Simulation summary

Within rev-vdW-DF2, a (100)-oriented surface of tetragonal Mg4ScSe5 (magnesium scandium selenide) in I4/mmm (d_slab = 7.7 Å) (remark: doubtful: it includes the strain energy of another functional's geometry) is found to have a surface energy of 0.86 J m-2. Bi incorporated on the Sn sublattice (site 1 of 2) in tetragonal Ba4Sn3O10 (barium tin oxide) in I4/mmm (substitution level 1/6) was studied in HSE06 hybrid DFT (remark: doubtful), where its calculated largest eigenvalue gap in the neighborhood of the Fermi level equals 0.751 eV, its net spin magnetic moment per cell equals 0.500 μ_B and its highest spin moment of any atom equals 0.099 μ_B. A (0001)-oriented surface of hexagonal close-packed Ba (d_slab = 7.1 Å) was studied in MS-PBEl, where its calculated electronic band gap equals 0.00 eV. Experimentally, bulk Ba (bcc, Im-3m) has a band gap of 0 eV (a metal, no gap). Within HSE06 hybrid DFT, a nanosheet of rhombohedral Ca2MnI6 (calcium manganese iodide) in R-3 (1-layer-thick film) is found to have a calculated electronic band gap of 4.27 eV. Within GGA-PBEsol, a (001) surface slab of Mo-Ni compound MoNi2 (t_film ≈ 8 Å, surface ∥ parent {0001}_hex) is found to have a work function of 5.05 eV. Within HSE12s+SOC, Rb2LiRhBr6 in P-3m1 is found to have a calculated electronic band gap of 3.20 eV. Within r2SCAN meta-GGA, tetragonal Hf-Nb-Mo compound HfNb2Mo in P4/mmm is found to have a near-Fermi-level density of states (DOS, window half-width ≈ 0.2 eV) of 1.169 states/eV per atom and a mean Fermi speed of 4.278 10⁵ m/s. Within HSE06 hybrid DFT, O incorporated on the F sublattice in rhombohedral CsReF6 (cesium rhenium fluoride) in R-3 (substitution level 1/18) is found to have a calculated largest eigenvalue gap in the neighborhood of the Fermi level of 2.933 eV, a calculated HOMO-LUMO gap of 1.869 eV, a net spin magnetic moment per cell of 5 μ_B and a highest spin moment of any atom of 1.721 μ_B. orthorhombic Ba-In compound BaIn in Cmcm was studied in r2SCAN meta-GGA, where its a-axis length equals 8.248 Å, its unit-cell edge length b equals 12.69 Å, its cell parameter along the c axis equals 5.567 Å, its D_calc equals 5.749 g/cm3, its mean NN distance equals 3.401 Å and its minimum atomic pair distance r_min equals 3.272 Å. Within GGA-PBEsol, a (110)-oriented surface of orthorhombic Ba-Ir-In compound BaIrIn2 in Cmcm (d_slab = 8.2 Å) is found to have a surface energy of 0.98 J m-2. tetragonal ScCoNiGe2 (scandium cobalt nickel germanide) in I-4m2 was studied in GGA-PBEsol, where its heat of formation equals -0.60 eV per atom. Within HSE06 hybrid DFT, a neutral S interstitial in RbAlS2 in C2 (32-atom cell) is found to have a calculated largest eigenvalue gap in the neighborhood of the Fermi level of 4.209 eV and a calculated HOMO-LUMO gap of 4.209 eV. hexagonal MgNiO2 (magnesium nickel oxide) in P-6m2 was studied in AM05+U (remark: doubtful: the run may have ended in a false, metastable or unconverged electronic or spin state), where its near-Fermi-level density of states (DOS, window half-width ≈ 0.4 eV) equals 0.295 states/eV per atom and its spin polarization P close to the Fermi level equals -83.71 %. A (10-10) surface slab of Ba-Sr compound BaSr (roughly 11 Å in thickness, outermost Ba sites occupied by Ca) was studied in HSE06 hybrid DFT, where its near-Fermi-level density of states (DOS, window half-width ≈ 0.2 eV) equals 1.034 states/eV per atom. Within HISS, Se incorporated on the I sublattice (site 1 of 2) in rhombohedral Na2SrSnI6 (sodium strontium tin iodide) in R3 (substitution level 1/18) is found to have a calculated largest eigenvalue gap in the neighborhood of the Fermi level of 2.690 eV, a calculated HOMO-LUMO gap of 0.950 eV, a net spin magnetic moment per cell of 1 μ_B and a highest spin moment of any atom of 0.212 μ_B. Within HSEsol+SOC, a (11-20)-oriented surface of trigonal Ba-Ca-Ag-Zn compound BaCaAg2Zn2 in P-3m1 (d_slab = 9.3 Å) is found to have a work function of 3.00 eV.